DFT results

| compound | symmetry | system | method | remark | result |
|---|---|---|---|---|---|
| monoclinic hafnium(IV) oxide | P2$_1$/c | Cu interstitial (Cu$_\text{i}$), charge 0, spin 1/2, about C1 symmetry, nucleus: Hf with 7 O at 2.08 to 2.30 Å and 1 Cu at 2.57 Å, 2.57 Å from the atom with the most spin | DD-PBE0 on HSE06 geometries | this charge is never the stable one | integrated spin magnetization in the atom's Voronoi volume 0.155 electrons |
| zinc-blende BP | F-43m | interstitial Fe | r²SCAN with HSE06 band edges | a lower state may be missing; such peaks were too low in GaN | luminescence peak if a centre of charge +1 captures an electron radiatively 1.37 eV |
| reaction Ti(NH2)CpCl2* → Ti(NH2)CpCl* + Cl* on N/Ti-terminated TiN(100) | - | - | r²SCAN+rVV10//rev-vdW-DF2 | this method puts whole depositions too far uphill | reaction energy for separately adsorbed reactants and products -0.21 eV |
| hexagonal gallium mononitride | - | Mo interstitial (Mo$_\text{i}$), net spin 2 μB at charge +2 and 1 μB at charge +1 | HISS | such values missed their lab check | vertical emission energy for radiative electron capture at charge state +2 0.48 eV; E$_{abs}$ for electron photoemission to the conduction band from q = +1 (vertical) 1.93 eV; vertical optical emission energy, defect to valence band, charge +1 before capture 2.13 eV; E$_{opt}$ (vertical), hole photoionization to the valence band from charge +2 3.58 eV |
| gaseous (1,5-cyclooctadiene)dimethylplatinum (PtMe2(cod)) | - | C atom (bonded to 2 H and 2 C; one of 4 alike), isolated molecule | r²SCAN ΔSCF on r²SCAN+rVV10 geometries | its lab check passed, but lacked some of these elements | C 1s CEBE (vs. vacuum, calibrated to one measured line) 290.64 eV; C 1s CLS relative to C coordinated to 4 H in an isolated CH$_4$ molecule -0.21 eV; ΔBE_initial(C 1s) vs. C bonded to 4 H in CH$_4$(g) 0.92 eV; final-state component ΔE$_{final}$ of the C 1s shift from C bonded to 4 H in CH$_4$ gas -1.13 eV |
| SiH$_2$Cl$_2$ + AlI$_3$ → SiH$_2$ClI + AlClI$_2$ (gas-phase ligand exchange) | - | - | ωB97M-V//ωB97X-D3(BJ) | - | Eckart transmission coefficient for the highest-energy transition state at 100 °C 1; Eckart transmission coefficient for the highest-energy transition state at 200 °C 1; Eckart transmission coefficient for the highest-energy transition state at 300 °C 1; Eckart transmission coefficient for the highest-energy transition state at 400 °C 1 |
| the reaction Mo((CH3)3CN)2Cl2* → Mo(CH3C(CH2)(CH3)N)((CH3)3CN)Cl2* + H* on Mo(110) | - | - | optB88-vdW//rev-vdW-DF2 | the same calculation in rev-vdW-DF2 missed its lab check; it probably has a faster way to split | activation energy (E$_a$) relative to the adsorbed reactant state 0.81 eV; transition-state energy relative to the gas-phase reactant -4.73 eV |
| gas-phase reaction CF3CHCHC(CF3)O → CF2CHCHC(CF3)O + F | - | - | a collision-limit estimate on CCSD(T)//PBE0-D3(BJ) with Lindemann falloff | not checked against measurements | log10 of the upper-bound first-order rate constant (s⁻¹) at 300 °C under 100 Pa of N$_2$ -22.9 |
| clean (100) surface of TiC | - | etch step HF(g) → F (on 1 Ti) + H (on 1 C) (HF breaking its H-F bond), 1.21 nm² cell | RPBE//r²SCAN+rVV10 | not checked against measurements | E$_{ads}$ of the reactant prior to reaction (more negative = stronger binding) -0.15 eV; ΔE from the separated reactants to the product -0.74 eV |
| In$_2$O$_3$ (amorphous) | - | O atom (bonded to 3 In; 2.74 Å from the defect) at interstitial H (charge -1; as H on metal; nearest metals In at 1.8 Å, In at 2.2 Å, In at 2.8 Å, In at 3.4 Å and In at 3.5 Å) | LAK on r²SCAN geometries | such values missed their lab check; a learned potential made the glass; usually not the lowest form at this charge | ¹⁷O NMR quadrupolar coupling parameter C_Q 4.93 MHz |
| gaseous InF2(SMe2) | - | name: (dimethyl sulfide)difluoroindium | ωB97M-V//ωB97X-D3(BJ) | not checked against measurements | ionization energy (adiabatic) 7.25 eV |
| an O vacancy with added 2 H near the interface of amorphous Al2O3 on amorphous InGaZn4O7 | - | 2.2 Å into the amorphous InGaZn4O7 from interface 1 | HISS | one site in one model; the glass itself may hold the carrier; the same calculation in HSE06 missed its lab check | E$_t$ − E$_v$ (+2/0), a-InGaZn$_4$O$_7$ 2.91 eV |
| InGaZnO$_4$ (amorphous) | - | O atom (neighbours Ga at 1.87 Å (which has 5 O), Zn at 1.91 Å (4 O), In at 2.10 Å (5 O); 2.56 Å from the defect) at interstitial H (charge -1; as H on metal; nearest metals Zn at 1.6 Å, In at 2.0 Å, Zn at 2.5 Å, Zn at 2.5 Å and Ga at 3.0 Å) | LAK on r²SCAN geometries | such values missed their lab check; a learned potential made the glass; usually not the lowest form at this charge | ¹⁷O NMR quadrupolar coupling parameter C_Q 4.04 MHz; quadrupolar asymmetry 0.79 |
| decomposition of adsorbed SiBr$_2$CH$_3$ to adsorbed SiBrCH$_3$ and adsorbed Br on silicon-terminated TiSi(210) (indexed with b < c < a) | - | - | rev-vdW-DF2 | not checked against measurements | reaction energy for separately adsorbed reactants and products 0.01 eV |
| V_O near the a-SiO$_2$/a-InGaZnO$_4$ interface, model 2 | - | 6.6 Å into the amorphous InGaZnO4 from interface 1, total charge 0, reaction: the O vacancy + H2 → 2 H on its cations | RPBE | one path at one site in one model; not checked against measurements | forward energy barrier 1.29 eV; reverse barrier 1.56 eV; reaction energy -0.27 eV |
| interstitial C at the coincidence interface of B20 CoSi(001) with Ti(0001) | - | one solute atom per 1.15 nm², matched at 6:15 surface cells, rotated by 0°, Ti strained by 3.4% and -0.5% | r2SCAN | this method missed its lab check; an idealized interface, with no sites tried inside the Ti; the partner has distorted; the host has moments that may be an artifact; the interface was relaxed in a higher electronic state; a lower, rearranged form isn't counted; the conductor would break within itself first | Rice-Wang strengthening energy per solute atom (positive = strengthening, negative = embrittling), solute remaining on the Ti surface 0.02 eV; change in ideal work of separation per area, solute remaining on the Ti surface 0.00 J/m² |
| the aqueous cleavage of the Zr-O bond of Zr(OH)3-OZr(OH)3 (a cluster model of ZrO2) by HBr | - | 3 further explicit waters, etchant at 1 mol/L, its parts already together, a path on which the metal first binds the new group | ωB97M-V/SMD//B3LYP-D4 | this method missed its lab check; the metal has fewer neighbors than in many solids, so may react far more easily than its film; the metal may hold too few waters; ωB97M-V's barriers on metals are below measured ones; forms with a further bridge, which can be much lower, were left out | gas-phase electronic component of the free-energy barrier at 25 °C 83.1 kJ mol⁻¹; continuum solvation term of the activation Gibbs energy ΔG‡ at 25 °C -31.6 kJ mol⁻¹; ZPE contribution to ΔG‡ at 25 °C -0.7 kJ mol⁻¹; thermal contribution to the activation enthalpy (excluding zero-point energy) at 25 °C -4.1 kJ mol⁻¹; entropic barrier −TΔS‡ at 25 °C 7.2 kJ mol⁻¹ |
| the reaction (CH3)2NNH2* → CH3N(CH3)NH* + H* on Hf/N-terminated HfN(100) | - | - | RPBE//rev-vdW-DF2 | the program warned about an electronic state; the barrier may be too low, as DFT didn't follow the whole path | activation energy (E$_a$) relative to the adsorbed reactant state 0.66 eV; transition-state energy relative to the gas-phase reactant 0.37 eV |
| non-crystalline In–Ga–Zn oxide with [In]:[Ga]:[Zn] = 1:3:2 | - | Zn atom (neighbours O at 1.93, 1.99, 1.99, 2.12 and 2.45 Å; nearest metal Zn at 2.86 Å; 5.49 Å from the defect) at an O vacancy holding one H (charge 0; as H on metal; the missing O was bonded to 1 In and 3 Ga; nearest metals Ga at 1.7 Å, In at 2.2 Å, Ga at 2.3 Å, Ga at 2.4 Å and Ga at 3.0 Å) | HSE06 on r²SCAN geometries | a learned potential made the glass; this form is never the stable one in HSE06 | atomic s spin population ρ$_s$ in the PAW sphere 0.002 electrons; n$_p$↑ − n$_p$↓ within the atomic PAW sphere 0.001 electrons; l = 2 spin population in the atom's PAW augmentation sphere 0.001 electrons |
| the reaction CNC(CH3)(O)NC* → CNC(CH3)NC* + O* on Ni(111) | - | - | harmonic transition-state theory on optB88-vdW//rev-vdW-DF2 | the same calculation in rev-vdW-DF2 missed its lab check on barriers | log10 k$_{fwd}$ (s⁻¹) at 200 °C 10.7; log10 k$_{fwd}$ (s⁻¹) at 300 °C 11.0; log10 k$_{fwd}$ (s⁻¹) at 400 °C 11.2; log10 of the site-normalized backward rate constant in s⁻¹ at unit coverages, 300 °C -1.2 |
| the transition state of the gas-phase reaction HfI4 + Si(OH)(NH2)3 → Hf(OSi(NH2)3)I3 + HI | - | singlet path; second reactant: a molecular model of a silanol on nitride; surface modeled: silicon nitride | ωB97X-D3(BJ) | another of the model's groups binds in the highest saddle, which may lie too low | unsigned imaginary frequency ν$_i$ 587 cm^-1; length of the extra hafnium-nitrogen bond connecting the two reaction partners 2.37 Å; Mayer bond order of the additional Hf–N bond between the two reactants 0.47; Hirshfeld group charge Q of the atoms originating from the first reactant -0.08 e |
| non-crystalline In–Ga–Zn oxide with [In]:[Ga]:[Zn] = 5:1:3 | - | O atom (bonded to 3 In and 1 Zn at 2.03 to 2.34 Å), defect-free, quenched sample 4 | r2SCAN | such values missed their lab check; a learned potential made the glass; the sign means little, as η is near 1 | ¹⁷O NMR quadrupolar coupling parameter C_Q -1.39 MHz; quadrupolar asymmetry 0.97 |
| α-aluminum(III) oxide | - | Al self-interstitial (Al$_\text{i}$), charge +3, atom: Al with 6 O at 1.85 Å and 2 Al at 2.31 Å, part of the defect | PBEsol ΔSCF on r²SCAN geometries | such values missed their lab check, which had only other elements | Al 2p core-level binding energy shift from the defect-free crystal 1.38 eV |
| Rh(C$_2$H$_4$)–acac bond cleavage in Rh(C$_2$H$_4$)(acac)*, leaving Rh(C$_2$H$_4$)* and acac*, on Rh(111) | - | acac: acetylacetonate | harmonic transition-state theory on optB88-vdW//rev-vdW-DF2 | the same calculation in rev-vdW-DF2 missed its lab check on barriers | log10 k$_{fwd}$ (s⁻¹) at 200 °C 10.0; log10 k$_{fwd}$ (s⁻¹) at 300 °C 10.5; log10 k$_{fwd}$ (s⁻¹) at 400 °C 10.9; log10 of the site-normalized backward rate constant in s⁻¹ at unit coverages, 300 °C 10.7 |
| CHCHNH(ads) → CHCHN(ads) + H(ads) on Si-terminated NiSi$_2$(111) | - | - | r²SCAN+rVV10//rev-vdW-DF2 | not checked against measurements | reaction energy for separately adsorbed reactants and products 0.58 eV |
| O vacancy with 2 Al in place of 2 Hf beside it near the interface of monoclinic HfO2(001) on amorphous SiO2 | - | 0.7 Å into the monoclinic HfO2 from interface 1 | r2SCAN | one site in one model; the same calculation in HSE06 missed its lab check | defect level (+2/0) measured from the valence band edge of monoclinic HfO$_2$ 0.48 eV; defect level (0/-2) measured from the valence band edge of monoclinic HfO$_2$ 4.55 eV |
| otherwise H-covered Si(110) | - | reaction Ge2H5* → GeH* + GeH4(g) (elimination from an adsorbed fragment; the group's GeH3 leaves with one of its own H atoms) at two bonded surface atoms (Si-Ge2H5 and Si-H), 1.25 nm² cell | r²SCAN+rVV10 | - | E$_{ZPE}$(TS) − E$_{ZPE}$(initial state) -0.07 eV; ZPE correction to the reaction energy, with separated products as the final state -0.07 eV |
| Mo(HF)NF$_3$_ads → MoNF$_3$_ads + HF_ads on Mo$_2$N(001) (β phase, Mo/N surface termination) | - | - | r²SCAN+rVV10//rev-vdW-DF2 | the same calculation in rev-vdW-DF2 missed its lab check | activation energy (E$_a$) relative to the adsorbed reactant state 0.30 eV |
| non-crystalline In–Ga–Zn oxide with [In]:[Ga]:[Zn] = 1:2:1 | - | O vacancy (charge +1; the missing O was bonded to 1 In and 2 Ga; nearest metals Ga at 1.6 Å, Ga at 2.8 Å, In at 2.8 Å, In at 2.9 Å and Zn at 3.2 Å) | HSE06 | not checked against measurements; a learned potential made the glass | energy with respect to the mean of the two adjacent charge states (positive means this state is never stable) 0.54 eV |
| CCHCHCHC adsorbed on Al/Ni-terminated NiAl(110) precovered with 8.5 O per nm² | - | 0.94 nm² cell | rev-vdW-DF2 | the layer rearranges into a higher form than its reference, and a lower one may exist | shortest C–Ni bond length between adsorbate and surface 1.91 Å; shortest C–Al bond length between adsorbate and surface 2.11 Å; r(C–C) within the adsorbate 1.40 Å; largest C-H bond length inside the adsorbate 1.10 Å |
| 3C-SiC | F-43m | Na on C's site, charge +3, Na relaxed off the site, no free-carrier scattering, 1e20 defects/cm³ | r²SCAN + T-matrix and Boltzmann transport | this method missed its lab check on dopants that give free carriers; the defect's scattering is probably a little low; rough, as an atom is too loosely held to be harmonic | mean phonon-defect scattering rate at 2 THz (force-constant perturbation only) 670 ns⁻¹; mean phonon-defect scattering rate at 3 THz (force-constant perturbation only) 44 ns⁻¹; mean phonon-defect scattering rate at 4 THz (force-constant perturbation only) 21 ns⁻¹; mean phonon-defect scattering rate at 6 THz (force-constant perturbation only) 64 ns⁻¹; mean phonon-defect scattering rate at 8 THz (force-constant perturbation only) 140 ns⁻¹; mean phonon-defect scattering rate at 12 THz (force-constant perturbation only) 140 ns⁻¹ |
| zinc-blende SiGe | - | Fe interstitial (Fe$_\text{i}$), an ordered alloy, charge +1, spin 3/2, about C3v symmetry, nucleus: Ge with 4 Si at 2.38 to 2.40 Å, 4.89 Å from the atom with the most spin | DD-PBE0 on HSE06 geometries | the isotropic part lacks core polarization | a$_{iso}$(⁷³Ge) -1.50 MHz; uniaxial part (A∥ − A$_{iso}$)/2 of the Ge-73 hyperfine tensor -0.79 MHz |